Computed values

r2SCAN gives Fe in an interstitial position in wurtzite GaN (P6₃mc) (+2 charge state with 4 unpaired e⁻) an on-site IFC of Fe (softest axis) of 10.1 eV/Å², an intermediate principal on-site spring constant k_mid of iron of 18.5 eV/Å² and an on-site IFC of Fe (stiffest axis) of 18.5 eV/Å².